DFT results

Crystal; Symmetry; System; Method; Remark; Result
rhombohedral ordered W0.25Mo0.75(0001); R-3m; 5.4 Å film; DFT-PBE; -; density of states N(E) averaged over approximately E_F ± 0.2 eV 1.187 states/eV per atom
ferroelectric sodium nitrite(110); -; 14.8 Å film; DFT-PBE; -; specific surface energy 0.16 J/m2
orthorhombic ordered Si0.5Ge0.5; Pmma; neutral antisite germanium on the silicon sublattice (Ge_Si), under -1.2% of biaxial strain in the (100) plane ({110} on the underlying cubic axes), 32-atom cell, Si-rich; SevenNet-0 (machine-learned potential); -; defect formation enthalpy ΔH_f 0.04 eV
GeSi5N8; Pm; neutral N interstitial, 28-atom cell, from the pure elements; DFT-r2SCAN; doubtful: it includes the strain energy of another functional's geometry; defect formation enthalpy ΔH_f 5.03 eV